Simulation summary

## (0001)-oriented CdLiTe3Zn surface [P-3m1, No. 164]
r²SCAN+rVV10 results
vacuum work function: 6.26 eV

## CoAl3 [P63/mmc], (10-11) surface, no spin
r²SCAN results
E_surf: 1.69 J m-2

## ordered In0.5Ga0.5P [Pmc2_1, No. 26]
derived from a search for surface states (r²SCAN) results
remark: may differ on a face or cut of like energy
semi-local surface gap normalised to the bulk value, Eg,surf/Eg,bulk: 92 %

## W3Si4As2 [I4/mmm], (001) surface
r²SCAN+rVV10 results
E_surf: 0.36 J m-2